DFT results

According to r2SCAN+SOC, tetragonal Al1 V1 W1 [I4mm] has a volume of 14.7 A^3/atom.
At the HISS level, tetragonal In2 Rh1 Sc3 [P4/mmm] shows a lowest optical-branch frequency at the BZ center (negative for an imaginary mode) of 69.95 cm-1.
At the r2SCAN+rVV10 level, TiHfB2 [Amm2] shows a volume of 11.7 A^3/atom.
According to PBEsol, tetragonal B1 Co1 Lu1 N1 [P4/nmm] has a lowest optical-branch frequency at the BZ center (negative for an imaginary mode) of 112.5 cm-1, a phonon contribution to the basal-plane electrical resistivity at 300 K of 11.87 micro-ohm cm, a ρ_c (phonon-limited, 300 K) of 13.22 micro-ohm cm, a total EPC strength λ of 0.116 and a conduction-electron mean free path at 300 K of 22.08 nm.